DFT results

Compound	System	Method	Remark	ΔE‡ for 10 Å migration from the lowest-energy site [eV]
In interstitial in a-Al$_2$O$_3$	q = +1 e, averaged over the simulation cells	HSE06 on r²SCAN geometries	not checked against measurements; a learned potential made the glass; a lower path may be missing	4.11
interstitial Ru atom in borosilicate glass with a B:Si ratio of 4:15	q = 0 e, averaged over the simulation cells	PBEsol on r²SCAN geometries	not checked against measurements; the glass is a bond-switching model	1.26
Mg interstitial in a-MgSiO$_3$	q = +2 e, averaged over the simulation cells	DD-PBE0 on r²SCAN geometries	not checked against measurements; a learned potential made the glass	2.28
extra Li atom in fluorosilicate glass (SiOF) with 7% F	q = +1 e, averaged over the simulation cells	HSE06 on r²SCAN geometries	not checked against measurements; the glass is a bond-switching model	0.68
extra Sn atom in fluorosilicate glass (SiOF) with 7% F	q = +1 e, averaged over the simulation cells	HSE06 on r²SCAN geometries	not checked against measurements; the glass is a bond-switching model; a lower path may be missing	1.11
an extra Al atom in amorphous HfO2	charge +3, mean over cells	DFT-r2SCAN	not checked against measurements; a learned potential made the glass; may be too low, as a lower state was found; a lower path may be missing	3.75
an extra Cu atom in amorphous Zn2SiO4	charge +2, mean over cells	DD-PBE0 on r²SCAN geometries	not checked against measurements; a learned potential made the glass; a lower path may be missing	2.36
an extra Co atom in borosilicate glass with four B to 15 Si	charge 0, mean over cells	r²SCAN+rVV10 on r²SCAN geometries	not checked against measurements; the glass is a bond-switching model; an electronic state is unsure	1.24